non-crystalline Ga-Zn oxide of metal composition Ga:Zn = 1:1, O atom (bonded to 2 Ga and 1 Zn; 3.75 Å from the defect) at interstitial H (charge -1; as H on metal; nearest metals Zn at 1.6 Å, Zn at 1.8 Å, Ga at 2.8 Å, Zn at 2.9 Å and Zn at 2.9 Å) / LAK on r2SCAN geometries (remark: such values missed their lab check; a learned potential made the glass; usually not the lowest form at this charge) / quadrupole coupling C_Q of ¹⁷O: 4.96 MHz